Computed values

[PET-OMat-S (machine-learned potential)] ScTi3N4 (space group R-3m): bulk modulus = 252 GPa